DFT results

rhombohedral K3Ac3PuSe8 [#166] | r2SCAN+rVV10 | electrons per atom (filled shells, K 3p): 6.0 | band centre from the valence band top (filled shells, K 3p): -12.91 eV | electrons per atom (filled shells, Ac 6d): 1.7 | electrons per atom (filled shells, Ac 5f): 0.4 | band centre from the valence band top (filled shells, Ac 5f): -1.95 eV | electrons per atom (filled shells, Pu 6d): 2.3
orthorhombic Pt6Cu5Al [#65] | r²SCAN | electrons per atom (filled shells, Pt 5d): 9.1 | band centre from the Fermi level (filled shells, Pt 5d): -3.17 eV | electrons per atom (filled shells, Cu 3d): 9.7 | band centre from the Fermi level (filled shells, Cu 3d): -2.37 eV | electrons per atom (filled shells, Al 3p): 2.2 | band centre from the Fermi level (filled shells, Al 3p): -4.75 eV